r2SCAN with spin–orbit coupling gives BaPdV2O8 [P-3] a r²SCAN energy gap with spin-orbit interaction of 2.09 eV.

r2SCAN with spin–orbit coupling predicts that Br6Li3Lu [C2/c] has a r²SCAN energy gap with spin-orbit interaction of 4.73 eV.

r2SCAN with spin–orbit coupling gives C16H18O3 [P21] a r²SCAN energy gap with spin-orbit interaction of 2.71 eV.

r2SCAN with spin–orbit coupling gives FO12P3Pb5 [P63/m] a r²SCAN energy gap with spin-orbit interaction of 3.75 eV.